First-principles data

compound & space group & system & functional & calculated band gap [eV] \\
\hline
AlTaS4 & Cmmm & under uniaxial strain of +2% in the [100] direction, other dimensions fixed & DFT (PBEsol) & 0.0 \\